Relaxed structures from a DFT study of an O vacancy near the interface of SiO2 on the polar faces of Al0.25Ga0.75N

They can include metastable forms and reference structures, such as a clean host or a free molecule. Learned potentials proposed many of the starting structures, and made any amorphous part.

A periodic cell (Al20Ga59H6N75O72Si33, charge +1, net moment 1 μB), relaxed in r2SCAN:
265
Lattice="11.4786 0 0 -0.4415 11.4701 0 0.8757 -0.6175 24.9292" pbc="T T T"
N 8.484 7.211 0.454
N 9.431 4.166 0.636
N 5.4 7.969 0.644
N 4.651 11.071 0.62
N 6.252 4.924 0.725
N 3.3 5.752 0.704
N 0.18 6.465 0.663
N 1.921 0.31 0.81
N 7.261 1.926 0.843
N 1.076 3.371 0.787
N 10.801 9.566 0.823
N 7.795 10.342 0.841
N 10.434 1.121 0.86
N 4.169 2.689 0.961
N 2.361 8.792 1.05
Ga 8.057 5.415 1.227
Ga 10.303 7.719 1.227
Ga 3.763 0.841 1.343
Ga 11.182 4.692 1.296
Ga 7.233 8.532 1.308
Ga 6.821 0.118 1.369
Al 0.656 1.616 1.402
Ga 9.07 2.391 1.359
Ga 2.821 3.965 1.412
Al 5.035 6.198 1.373
Ga 1.902 6.964 1.393
Ga 4.173 9.339 1.359
Al 1.048 10.053 1.425
Al 9.512 10.857 1.409
Ga 5.948 3.191 1.489
N 11.197 4.694 3.244
N 8.059 5.456 3.215
N 10.292 7.728 3.202
N 7.174 8.492 3.249
N 6.797 0.107 3.308
N 3.742 0.858 3.3
N 0.666 1.644 3.273
N 9.012 2.406 3.306
N 2.835 4.006 3.34
N 5.024 6.236 3.27
N 1.978 6.99 3.342
N 4.156 9.245 3.32
N 1.096 10.003 3.302
N 9.466 10.801 3.285
N 5.94 3.219 3.398
Ga 1.968 0.352 3.925
Ga 10.359 1.13 3.915
Ga 4.152 2.664 3.947
Ga 1.053 3.438 3.93
Ga 9.418 4.21 3.903
Al 6.345 4.987 3.917
Al 3.291 5.741 3.943
Ga 0.159 6.473 3.909
Ga 8.532 7.226 3.892
Al 5.458 7.989 3.914
Al 2.401 8.764 3.929
Ga 10.773 9.506 3.905
Ga 7.683 10.289 3.92
Ga 7.248 1.892 3.964
Ga 4.606 11.05 3.968
N 10.342 1.119 5.849
N 6.346 4.982 5.81
N 3.258 5.757 5.831
N 8.542 7.252 5.842
N 5.44 8.027 5.808
N 2.422 8.744 5.842
N 10.782 9.517 5.836
N 1.955 0.355 5.851
N 7.216 1.849 5.896
N 4.135 2.658 5.882
N 1.011 3.45 5.861
N 9.463 4.22 5.851
N 0.194 6.454 5.865
N 7.642 10.317 5.873
N 4.62 11.023 5.913
Al 1.944 6.984 6.439
Al 6.79 0.1 6.499
Ga 3.718 0.855 6.504
Ga 0.63 1.635 6.49
Ga 9.005 2.406 6.457
Ga 5.92 3.196 6.493
Ga 2.796 3.96 6.468
Al 11.198 4.697 6.462
Ga 8.101 5.467 6.518
Ga 5.035 6.247 6.528
Ga 10.314 7.747 6.485
Ga 7.201 8.514 6.516
Al 4.162 9.261 6.476
Ga 1.07 10.039 6.48
Ga 9.446 10.794 6.466
N 11.197 4.671 8.342
N 1.941 6.964 8.334
N 6.779 0.114 8.389
N 3.686 0.895 8.448
N 0.662 1.586 8.427
N 8.995 2.391 8.374
N 5.88 3.234 8.443
N 2.82 3.922 8.397
N 10.292 7.776 8.424
N 4.194 9.238 8.383
N 1.081 10.103 8.438
N 9.454 10.777 8.396
N 8.051 5.449 8.469
N 5.076 6.25 8.511
N 7.152 8.487 8.474
Ga 2.394 8.764 8.933
Ga 10.323 1.11 8.992
Ga 7.224 1.916 9.031
Al 4.13 2.684 8.952
Ga 9.431 4.17 9.029
Ga 3.285 5.69 9.045
Ga 0.133 6.466 8.96
Ga 7.675 10.289 9.02
Ga 4.576 11.051 9.043
Al 1.971 0.378 9.071
Ga 1.043 3.397 9.056
Al 6.335 4.956 9.144
Ga 8.531 7.244 9.12
Ga 10.793 9.545 9.097
Al 5.438 8.014 9.166
N 4.094 2.738 10.783
N 10.309 1.124 10.892
N 9.441 4.108 10.938
N 0.164 6.491 10.883
N 2.371 8.691 10.864
N 7.705 10.294 10.934
N 2.002 0.399 11.018
N 7.263 1.92 10.98
N 0.998 3.314 10.998
N 3.211 5.727 11.025
N 4.54 11.029 11.024
N 6.322 4.937 11.102
N 8.548 7.245 11.057
N 10.839 9.584 11.093
Al 1.885 6.959 11.206
N 5.353 8.082 11.154
Ga 6.801 0.117 11.529
Ga 3.818 1.013 11.533
Ga 11.204 4.677 11.54
Al 0.558 1.544 11.584
Al 9.027 2.374 11.568
Ga 5.827 3.087 11.578
Ga 1.192 10.059 11.602
Ga 9.443 10.835 11.558
Ga 2.758 3.898 11.66
Ga 8.165 5.41 11.668
Ga 7.228 8.54 11.696
Al 3.953 9.342 11.661
Ga 4.979 6.219 11.812
Ga 10.342 7.744 11.761
O 5.059 1.944 13.014
O 2.648 9.763 13.109
O 11.705 0.952 13.199
H 2.805 3.797 13.177
O 6.933 -0.076 13.299
O 9.298 2.126 13.26
O 11.368 5.14 13.281
H 10.543 7.857 13.275
O 8.667 5.244 13.388
O 7.526 8.902 13.467
O 4.958 6.04 13.639
O 9.079 11.029 13.745
Si 10.283 1.075 13.972
Si 7.493 10.398 14.046
Si 10.056 5.232 14.201
Si 5.171 2.25 14.625
O 3.208 7.681 14.607
Si 2.963 9.27 14.675
O 6.337 3.401 14.751
O 4.368 10.01 14.906
Si 4.087 6.349 14.96
O 3.683 2.682 15.093
O 10.115 3.995 15.234
O 2.956 5.207 15.235
O 10.053 6.546 15.186
O 10.59 1.445 15.513
O 5.576 1 15.552
O 6.897 10.461 15.563
O 1.109 3.222 15.673
Si 2.651 3.713 15.785
O 1.835 9.548 15.803
Si 5.348 10.899 15.836
O 7.692 5.587 15.885
Si 11.026 2.945 16.019
Si 7.069 4.068 16.049
O 4.966 6.582 16.346
Si 8.886 6.665 16.28
O 8.572 8.263 16.508
O 10.846 9.681 16.617
O 8.085 3.005 16.729
O 5.863 4.257 17.123
Si 0.886 9.372 17.122
Si 9.404 9.396 17.33
O 4.852 10.559 17.33
O 2.968 3.704 17.35
O 10.575 3.059 17.585
O 8.545 10.744 17.626
Si 5.504 5.74 17.661
O 9.386 6.182 17.748
O 0.934 7.877 17.809
Si 9.014 2.963 18.068
O 1.376 10.459 18.249
O 6.826 6.258 18.504
Si 3.035 4.553 18.696
O 4.293 5.582 18.719
O 9.82 8.909 18.828
Si 5.325 -0.463 18.876
O 8.824 1.587 18.874
O 1.698 5.463 18.852
Si 8.344 5.765 18.916
Si 8.413 0.041 18.955
O 4.423 0.871 19.103
O 8.509 4.156 19.061
Si 1.266 6.992 19.146
O 6.839 -0.065 19.179
O 4.409 9.693 19.742
Si 1.632 -0.457 19.776
O 3.239 3.393 19.791
O 2.564 7.715 19.803
O 2.062 1.08 20.015
Si 3.509 1.826 20.062
O 11.515 6.873 20.226
Si 9.886 9.832 20.169
O 11.135 10.842 20.2
O 8.829 6.475 20.287
O 8.596 10.78 20.265
Si 3.219 8.972 20.57
O 2.08 10.107 20.795
Si 10.122 7.12 21.015
O 9.972 8.705 21.303
O 4.286 1.93 21.475
O 5.779 -0.183 22.106
Si 5.209 1.235 22.574
O 10.054 6.516 22.559
Si 3.14 8.166 22.806
O 1.803 7.317 23.072
O 5.924 8.697 23.055
O 11.479 4.382 23.234
O 5.437 4.595 23.2
O 1.636 0.194 23.281
O 10.446 1.934 23.321
O 6.338 2.122 23.326
O 8.8 4.051 23.34
O 2.754 4.691 23.322
O 7.333 6.321 23.361
O 4.404 6.895 23.528
O 8.156 -0.523 23.585
Ga 1.216 5.643 23.633
O 8.562 8.378 23.552
O 10.291 10.309 23.585
Ga 5.968 10.433 23.559
Si 10.265 3.473 23.743
Ga 7.016 3.829 23.703
Si 8.906 6.809 23.657
O 3.035 9.581 23.676
Ga 11.406 0.503 23.806
O 4.135 0.745 23.756
Si 6.101 7.333 23.814
Si 4.144 5.19 23.858
Si 2.953 -0.334 23.98
Si 8.819 9.891 24
H 8.088 1.267 24.749
H 2.014 2.798 24.694
H 11.656 9.037 24.73
H 5.137 2.091 24.875

A periodic cell (Al20Ga59H6N75O72Si33, charge +2), relaxed in r2SCAN:
265
Lattice="11.4786 0 0 -0.4415 11.4701 0 0.8757 -0.6175 24.9292" pbc="T T T"
N 8.454 7.159 0.466
N 9.396 4.103 0.64
N 4.6 10.998 0.602
N 6.221 4.867 0.728
N 3.262 5.681 0.729
N 0.137 6.375 0.726
N 5.364 7.906 0.659
N 2.272 8.708 0.733
N 1.894 0.225 0.761
N 7.223 1.862 0.841
N 1.044 3.3 0.797
N 10.763 9.5 0.835
N 7.757 10.286 0.847
N 10.403 1.064 0.872
N 4.133 2.625 0.954
Ga 8.025 5.358 1.238
Ga 3.728 0.777 1.333
Ga 11.143 4.606 1.336
Ga 10.266 7.653 1.253
Ga 7.196 8.479 1.325
Ga 4.098 9.266 1.345
Ga 6.771 0.054 1.365
Al 0.634 1.542 1.401
Ga 9.029 2.33 1.369
Ga 2.786 3.895 1.429
Al 5.003 6.133 1.388
Ga 1.865 6.904 1.433
Al 1.024 9.971 1.423
Al 9.478 10.797 1.418
Ga 5.912 3.13 1.487
N 8.032 5.404 3.219
N 10.264 7.672 3.218
N 6.762 0.051 3.303
N 3.711 0.801 3.288
N 0.644 1.579 3.269
N 8.982 2.351 3.31
N 11.169 4.629 3.27
N 4.995 6.181 3.278
N 1.953 6.944 3.349
N 7.142 8.441 3.257
N 4.104 9.183 3.289
N 1.082 9.936 3.283
N 9.438 10.747 3.289
N 5.91 3.166 3.395
N 2.807 3.95 3.35
Ga 1.944 0.289 3.924
Ga 10.332 1.077 3.916
Ga 4.126 2.607 3.95
Ga 1.029 3.373 3.94
Ga 9.386 4.155 3.916
Al 6.318 4.933 3.922
Ga 0.131 6.416 3.921
Ga 8.501 7.174 3.902
Al 5.422 7.939 3.91
Al 2.372 8.709 3.948
Ga 10.75 9.454 3.905
Ga 7.654 10.239 3.923
Ga 7.216 1.837 3.964
Al 3.264 5.687 3.952
Ga 4.572 10.99 3.958
N 1.934 0.307 5.848
N 10.321 1.077 5.846
N 6.325 4.939 5.812
N 3.236 5.713 5.835
N 8.517 7.209 5.846
N 5.413 7.987 5.803
N 2.401 8.699 5.848
N 10.763 9.474 5.833
N 7.194 1.806 5.894
N 4.115 2.611 5.882
N 0.991 3.403 5.866
N 9.439 4.176 5.857
N 0.174 6.409 5.872
N 7.62 10.275 5.872
N 4.596 10.976 5.905
Al 1.924 6.939 6.447
Al 6.768 0.058 6.492
Ga 3.698 0.81 6.501
Ga 0.608 1.591 6.487
Ga 8.984 2.363 6.458
Ga 5.9 3.154 6.494
Ga 2.777 3.916 6.468
Al 11.177 4.652 6.465
Ga 8.08 5.425 6.523
Ga 5.015 6.206 6.528
Ga 10.292 7.705 6.482
Ga 7.177 8.473 6.512
Al 4.141 9.219 6.479
Ga 1.048 9.994 6.479
Ga 9.425 10.753 6.462
N 11.182 4.636 8.345
N 1.929 6.93 8.34
N 6.763 0.083 8.383
N 3.67 0.86 8.449
N 0.645 1.554 8.421
N 8.982 2.361 8.374
N 5.867 3.204 8.444
N 2.808 3.89 8.396
N 10.276 7.743 8.418
N 4.178 9.206 8.386
N 1.064 10.062 8.433
N 9.439 10.746 8.393
N 8.04 5.417 8.471
N 5.063 6.219 8.512
N 7.137 8.457 8.469
Al 4.117 2.655 8.946
Ga 2.378 8.729 8.935
Al 1.946 0.34 9.048
Ga 10.308 1.081 8.987
Ga 7.213 1.886 9.026
Ga 9.418 4.14 9.036
Ga 3.274 5.655 9.046
Ga 0.116 6.433 8.954
Ga 7.66 10.259 9.012
Ga 4.567 11.017 9.031
Ga 1.032 3.366 9.05
Al 6.327 4.929 9.143
Ga 8.517 7.214 9.114
Ga 10.775 9.51 9.086
Al 5.427 7.984 9.162
N 4.085 2.712 10.782
N 10.304 1.106 10.891
N 0.152 6.47 10.872
N 2.362 8.665 10.874
N 7.694 10.278 10.927
N 1.974 0.364 10.989
N 7.263 1.901 10.968
N 0.999 3.294 10.992
N 9.436 4.09 10.95
N 3.207 5.702 11.029
N 8.54 7.229 11.049
N 4.532 11.01 11.028
N 6.325 4.928 11.103
N 10.826 9.559 11.081
Al 1.873 6.929 11.2
N 5.35 8.07 11.15
Ga 3.774 0.975 11.44
Ga 6.796 0.108 11.524
Ga 11.206 4.657 11.534
Ga 9.439 10.816 11.531
Al 0.554 1.53 11.568
Al 9.022 2.353 11.568
Ga 5.833 3.082 11.568
Al 3.948 9.319 11.645
Ga 1.171 10.03 11.593
Ga 2.753 3.874 11.67
Ga 8.172 5.401 11.681
Ga 10.332 7.723 11.747
Ga 7.228 8.525 11.69
Ga 4.978 6.207 11.796
O 5.15 2.08 13.039
O 2.592 9.775 13.117
O 11.737 0.976 13.198
H 2.8 3.779 13.191
O 6.972 -0.091 13.293
O 9.31 2.131 13.265
O 11.44 5.146 13.267
H 10.56 7.849 13.258
O 8.743 5.33 13.396
O 7.584 8.895 13.455
O 4.968 6.098 13.63
O 9.13 11.036 13.754
Si 10.317 1.096 13.969
Si 7.559 10.393 14.023
Si 10.137 5.275 14.193
Si 5.28 2.417 14.619
O 3.287 7.787 14.662
Si 3.022 9.366 14.666
O 6.422 3.588 14.757
O 4.391 10.193 14.784
Si 4.144 6.43 14.965
O 3.801 2.8 15.167
O 10.176 4.031 15.22
O 10.192 6.579 15.203
O 3.002 5.308 15.285
O 5.768 1.158 15.491
O 10.649 1.485 15.508
O 6.956 10.48 15.54
O 1.187 3.264 15.677
Si 5.434 11.043 15.69
Si 2.714 3.801 15.813
O 7.801 5.716 15.919
O 1.984 9.633 15.92
Si 11.095 2.987 16.002
Si 7.159 4.201 16.066
O 5.059 6.689 16.322
Si 9.023 6.771 16.28
O 8.787 8.402 16.446
O 8.152 3.113 16.739
O 11.026 9.9 16.807
O 5.951 4.379 17.15
Si 1.015 9.358 17.176
O 4.867 10.759 17.172
O 2.975 3.811 17.399
Si 9.51 9.529 17.355
O 10.653 3.125 17.574
Si 5.583 5.87 17.65
O 8.633 10.866 17.621
O 9.472 6.338 17.781
O 0.973 7.861 17.814
Si 9.093 3.073 18.066
O 6.893 6.395 18.499
O 1.696 10.224 18.571
Si 5.365 -0.217 18.682
Si 3.124 4.685 18.718
O 4.341 5.753 18.683
Si 8.46 0.166 18.932
O 8.895 1.704 18.894
Si 8.403 5.889 18.916
O 9.846 8.995 18.856
O 4.442 1.09 18.957
O 8.598 4.282 19.046
O 1.774 5.548 18.983
O 6.87 0.085 19.081
Si 1.257 7.038 19.215
O 4.324 9.923 19.461
O 3.387 3.561 19.839
Si 2.846 9.465 19.761
O 2.072 1.298 19.921
O 2.491 7.926 19.87
Si 1.604 -0.216 19.97
Si 3.584 1.983 20.016
O 11.549 -0.495 20.163
Si 9.862 9.91 20.194
O 8.834 6.593 20.308
O 11.51 6.938 20.267
O 8.579 10.864 20.255
O 2.157 10.377 20.908
Si 10.121 7.194 21.067
O 10.012 8.796 21.329
O 4.316 1.903 21.434
O 5.788 -0.21 22.085
Si 5.209 1.199 22.561
O 10.061 6.538 22.577
O 5.905 8.617 23.062
O 1.591 0.162 23.249
O 11.431 4.335 23.225
O 5.414 4.594 23.204
O 10.415 1.884 23.313
O 6.311 2.104 23.321
O 8.774 4.016 23.337
O 2.716 4.637 23.337
O 1.737 7.289 23.32
O 7.325 6.263 23.374
O 8.536 8.333 23.547
O 3.054 9.589 23.474
Ga 5.928 10.359 23.532
O 8.114 -0.582 23.585
O 4.347 6.847 23.619
O 10.255 10.271 23.602
O 4.093 0.729 23.705
Ga 6.991 3.804 23.709
Ga 1.166 5.552 23.711
Si 8.891 6.769 23.677
Ga 11.37 0.462 23.838
Si 10.228 3.418 23.75
Si 6.09 7.268 23.833
Si 2.928 -0.369 23.923
Si 4.106 5.118 23.891
Si 3.012 8.022 23.922
Si 8.783 9.843 24.014
H 8.052 1.208 24.747
H 1.98 2.738 24.704
H 11.6 8.965 24.742
H 5.094 2.037 24.869

A periodic cell (Al20Ga59H6N75O72Si33), relaxed in r2SCAN:
265
Lattice="11.4786 0 0 -0.4415 11.4701 0 0.8757 -0.6175 24.9292" pbc="T T T"
N 2.322 8.844 0.438
N 8.475 7.198 0.475
N 4.627 11.082 0.598
N 9.407 4.175 0.672
N 6.242 4.909 0.741
N 3.292 5.732 0.705
N 0.161 6.47 0.677
N 5.405 7.949 0.658
N 1.88 0.418 0.838
N 1.037 3.404 0.832
N 10.767 9.58 0.809
N 7.785 10.338 0.829
N 10.374 1.143 0.908
N 7.23 1.918 0.861
N 4.14 2.714 0.965
Ga 8.033 5.422 1.247
Ga 1.925 7.066 1.247
Ga 10.292 7.731 1.211
Ga 4.078 9.311 1.217
Al 1.075 10.059 1.249
Ga 3.741 0.864 1.313
Ga 11.161 4.72 1.319
Ga 7.206 8.53 1.296
Ga 6.798 0.102 1.356
Al 0.596 1.662 1.438
Ga 9.02 2.408 1.394
Ga 2.786 3.991 1.423
Al 5.016 6.189 1.364
Al 9.492 10.864 1.418
Ga 5.917 3.186 1.499
N 8.038 5.464 3.235
N 1.974 7.026 3.246
N 10.276 7.737 3.193
N 7.158 8.499 3.245
N 4.113 9.241 3.223
N 1.106 9.996 3.181
N 6.78 0.103 3.3
N 3.727 0.867 3.282
N 0.63 1.656 3.304
N 8.98 2.419 3.338
N 11.174 4.706 3.268
N 5.008 6.234 3.267
N 9.449 10.806 3.293
N 5.915 3.22 3.41
N 2.809 4.013 3.355
Ga 10.789 9.515 3.849
Ga 1.949 0.337 3.868
Ga 10.329 1.135 3.919
Ga 4.124 2.668 3.94
Ga 1.032 3.448 3.936
Ga 9.398 4.225 3.914
Al 6.322 4.992 3.915
Al 3.262 5.765 3.901
Ga 0.168 6.497 3.861
Ga 8.518 7.238 3.881
Al 5.425 8.003 3.863
Al 2.384 8.774 3.872
Ga 7.667 10.286 3.909
Ga 4.577 11.034 3.915
Ga 7.217 1.889 3.964
N 1.941 0.351 5.815
N 6.328 4.987 5.812
N 3.236 5.769 5.806
N 0.188 6.464 5.84
N 8.527 7.259 5.838
N 5.419 8.039 5.776
N 2.407 8.751 5.803
N 10.78 9.524 5.801
N 10.323 1.123 5.855
N 7.196 1.85 5.9
N 4.117 2.661 5.88
N 0.997 3.456 5.869
N 9.446 4.226 5.864
N 7.627 10.32 5.867
N 4.603 11.02 5.882
Al 11.187 4.71 6.446
Al 1.929 6.996 6.415
Al 4.144 9.267 6.448
Ga 9.436 10.791 6.442
Al 6.769 0.098 6.481
Ga 3.702 0.852 6.474
Ga 0.62 1.633 6.466
Ga 8.986 2.409 6.451
Ga 5.901 3.199 6.484
Ga 2.784 3.971 6.45
Ga 8.084 5.476 6.51
Ga 5.013 6.259 6.5
Ga 10.308 7.755 6.452
Ga 7.18 8.517 6.493
Ga 1.06 10.043 6.45
N 11.188 4.677 8.333
N 1.933 6.971 8.32
N 6.765 0.114 8.379
N 3.676 0.894 8.431
N 0.655 1.585 8.411
N 8.981 2.392 8.372
N 5.87 3.234 8.44
N 2.815 3.927 8.388
N 10.282 7.779 8.403
N 4.181 9.239 8.365
N 1.072 10.103 8.42
N 9.443 10.775 8.381
N 8.04 5.453 8.465
N 5.064 6.254 8.497
N 7.138 8.489 8.461
Al 4.121 2.683 8.941
Ga 0.123 6.472 8.941
Ga 2.385 8.768 8.92
Al 1.963 0.378 9.048
Ga 10.314 1.11 8.97
Ga 7.211 1.915 9.023
Ga 1.035 3.399 9.033
Ga 9.421 4.173 9.014
Ga 3.276 5.693 9.03
Ga 7.662 10.29 9.003
Ga 4.564 11.051 9.029
Al 6.324 4.957 9.13
Ga 8.52 7.248 9.103
Ga 10.782 9.545 9.072
Al 5.426 8.016 9.151
N 4.091 2.73 10.78
N 10.304 1.123 10.876
N 9.436 4.106 10.926
N 0.158 6.493 10.868
N 2.364 8.694 10.861
N 7.696 10.293 10.923
N 1.997 0.396 11.002
N 7.256 1.916 10.978
N 0.996 3.312 10.979
N 3.205 5.726 11.019
N 8.54 7.247 11.048
N 4.536 11.025 11.018
N 6.319 4.932 11.093
N 5.346 8.081 11.147
N 10.83 9.582 11.075
Al 1.879 6.959 11.193
Ga 6.796 0.114 11.53
Ga 3.813 1.006 11.524
Ga 11.201 4.674 11.517
Ga 9.435 10.835 11.536
Al 0.552 1.543 11.563
Al 9.024 2.372 11.556
Ga 5.822 3.082 11.581
Ga 1.18 10.059 11.571
Ga 2.751 3.894 11.651
Ga 8.163 5.408 11.659
Ga 10.335 7.744 11.744
Ga 7.221 8.542 11.691
Al 3.948 9.34 11.669
Ga 4.98 6.215 11.798
O 5.056 1.942 13.034
O 2.696 9.75 13.127
O 11.71 0.947 13.178
O 9.307 2.126 13.248
H 2.8 3.775 13.169
O 6.937 -0.068 13.304
O 11.382 5.12 13.263
H 10.541 7.855 13.259
O 8.685 5.235 13.377
O 7.515 8.91 13.464
O 4.998 6.01 13.623
O 9.082 11.028 13.741
Si 10.291 1.071 13.958
Si 7.494 10.404 14.054
Si 10.075 5.214 14.188
O 3.261 7.661 14.587
Si 5.188 2.223 14.652
Si 3.014 9.247 14.693
O 6.368 3.365 14.77
Si 4.135 6.33 14.948
O 4.415 9.981 14.954
O 3.712 2.678 15.141
O 10.142 3.982 15.228
O 2.991 5.2 15.218
O 10.089 6.529 15.172
O 10.614 1.436 15.497
O 5.573 0.969 15.591
O 6.927 10.47 15.582
O 1.137 3.215 15.678
Si 2.674 3.723 15.806
O 1.909 9.498 15.849
O 7.742 5.564 15.888
Si 5.373 10.873 15.904
Si 11.052 2.93 16.016
Si 7.108 4.047 16.057
O 5.027 6.566 16.324
Si 8.941 6.641 16.287
O 8.646 8.242 16.528
O 8.119 2.983 16.734
O 10.952 9.609 16.696
O 5.907 4.251 17.132
Si 1.006 9.359 17.208
O 2.959 3.774 17.372
Si 9.488 9.356 17.373
O 4.902 10.495 17.4
O 10.602 3.026 17.583
Si 5.574 5.748 17.654
O 9.458 6.146 17.743
O 8.63 10.712 17.65
O 1.131 7.918 17.989
Si 9.043 2.937 18.077
O 1.486 10.514 18.262
O 6.907 6.26 18.483
Si 3.125 4.576 18.74
O 4.373 5.616 18.718
O 8.827 1.56 18.874
Si 8.416 5.755 18.923
O 9.868 8.868 18.876
Si 8.472 -0.002 18.98
O 1.819 5.492 19.005
Si 4.934 10.912 18.971
O 8.556 4.141 19.066
O 6.909 -0.178 19.225
O 4.503 0.806 19.15
Si 1.406 7.019 19.341
Si 1.725 -0.429 19.799
O 3.402 3.38 19.772
O 4.444 9.64 19.885
O 2.138 1.119 20.028
Si 3.615 1.813 20.081
O 2.637 7.704 20.142
Si 9.971 9.817 20.2
O 11.218 10.829 20.182
O 8.896 6.473 20.287
O 11.573 6.85 20.3
O 8.692 10.78 20.293
Si 3.279 9.01 20.879
O 2.143 10.177 20.857
Si 10.175 7.106 21.061
O 10.049 8.697 21.341
O 4.404 1.933 21.481
O 5.724 -0.264 22.131
Si 5.264 1.196 22.603
O 10.079 6.469 22.579
O 5.976 8.658 23.123
O 5.35 4.19 23.24
O 1.615 7.337 23.168
O 11.484 4.307 23.267
O 2.742 4.689 23.332
Si 2.824 8.386 23.347
O 6.493 1.948 23.352
O 10.209 1.938 23.368
O 8.785 4.137 23.378
O 7.356 6.274 23.367
O 8.191 -0.56 23.545
O 1.544 0.847 23.459
O 4.635 6.616 23.477
Ga 1.199 5.609 23.65
O 8.648 8.342 23.55
O 2.202 9.895 23.581
Ga 6.007 10.395 23.561
O 10.326 10.351 23.591
Ga 7.027 3.732 23.725
Si 8.917 6.755 23.671
O 4.122 0.784 23.751
Si 10.217 3.485 23.783
Si 4.189 5.073 23.836
Si 6.106 7.257 23.814
Ga 11.279 0.597 23.858
Si 2.754 -0.025 24.009
Si 8.855 9.865 23.985
H 1.95 2.787 24.736
H 11.591 9.044 24.716
H 8.06 1.275 24.764
H 5.089 2.137 24.881
